Simulation summary

formula	space group	system	functional	remark	result
W2B	I4/mcm	-	DFT (r2SCAN)	-	electronic density of states near the Fermi level (within about 0.4 eV) 0.502 states/eV per atom
rhombohedral SnSb$_2$S$_2$Te$_2$	No. 166	(10$\bar{1}$1) slab, 10.6 Å thick layer	DFT (LDA)	doubtful: it includes the strain energy of another functional's geometry	surface energy per unit area 0.41 J/m²